Calculated properties

Formula  Space group  Case  measured  Functional  Result
B1 LiF  -  -  density 2.639 g/cm³ (rock salt, X-ray), a = 4.028 Å  PBEsol  density 2.695 g/cm³; mean distance to the nearest neighbour 1.999 Å; lattice constant a 3.999 Å; mean distance from the Li site to its 6 nearest neighbours 1.999 Å
Al2PAs  Pmn21  -  -  LDA  density 3.118 g/cm³; mean distance to the nearest neighbour 2.377 Å; lattice constant a 3.922 Å; lattice constant b 7.846 Å; lattice constant c 5.533 Å; mean distance from the Al site to its 4 nearest neighbours 2.401 Å
fluorite-type Al₂Cu  -  biaxial ε∥ = +3%, (001) plane  unstrained Al2Cu (khatyrkite, I4/mcm): density 4.42 g/cm³ (calculated from X-ray cell, natural crystal with minor Zn)  PBEsol  density 3.995 g/cm³; mean distance to the nearest neighbour 2.514 Å; shortest distance from Al to its first shell of neighbours 2.514 Å; longest distance from Al to its first shell of neighbours 2.514 Å; strain normal to the (001) plane -2.076 %
AsGaSe₂Te  R3m  -  -  PBE+D3(BJ)  density 6.138 g/cm³; mean distance to the nearest neighbour 2.671 Å; lattice constant a 3.821 Å; lattice constant c 27.61 Å; mean distance from the As site to its 6 nearest neighbours 2.793 Å
WTaSi₂  P6̄m2  -  -  PBE  density 11.20 g/cm³; mean distance to the nearest neighbour 2.565 Å; lattice constant a 3.101 Å; lattice constant c 7.494 Å; mean distance from the Ta site to its 12 nearest neighbours 2.873 Å
cubic LaAlO3  Pm-3m  +2.25% biaxial strain in the (001) plane  unstrained LaAlO3 (pseudocubic perovskite, R-3c): density 6.51 g/cm³ (single crystal, 298 K)  LDA  density 6.558 g/cm³; mean distance to the nearest neighbour 2.036 Å; shortest distance from La to its first shell of neighbours 2.660 Å; longest distance from La to its first shell of neighbours 2.709 Å; strain normal to the (001) plane -1.525 %
HgPbBi₂  P3m1  -  -  PBEsol  density 8.884 g/cm³; mean distance to the nearest neighbour 2.928 Å; lattice constant a 4.856 Å; lattice constant c 7.559 Å; mean distance from the Pb site to its 4 nearest neighbours 3.056 Å
GaN  P6₃/mmc  -  GaN (P63mc): density 6.1 g/cm³ (298 K)  rev-vdW-DF2  density 4.395 g/cm³; mean distance to the nearest neighbour 1.849 Å; lattice constant a 3.203 Å; lattice constant c 7.120 Å; mean distance from the Ga site to its 3 nearest neighbours 1.849 Å
GeO₂  Fddd  -  GeO2 (phase not stated): density 4.28 g/cm³  PBEsol  density 3.500 g/cm³; lattice constant a 5.023 Å; lattice constant c 15.56 Å
cubic AlN  F4̄3m  -  a = 4.38 Å (zincblende); AlN (wurtzite, P63mc): density 3.26 g/cm³ (300 K)  r2SCAN  density 3.268 g/cm³; mean distance to the nearest neighbour 1.891 Å; lattice constant a 4.367 Å; mean distance from the N site to its 4 nearest neighbours 1.891 Å
Zr₂NbSiO₈  Cmmm  -  -  PBE  density 5.194 g/cm³; mean distance to the nearest neighbour 1.918 Å; lattice constant a 6.636 Å; lattice constant b 6.657 Å; lattice constant c 6.244 Å; mean distance from the Nb site to its 6 nearest neighbours 2.066 Å
ordered Ta₀.₄Nb₀.₆C  C2/m  -  -  r2SCAN  density 10.39 g/cm³; mean distance to the nearest neighbour 2.224 Å; lattice constant a 10.50 Å; lattice constant b 3.163 Å; lattice constant c 7.752 Å; β of the conventional cell 119.5 °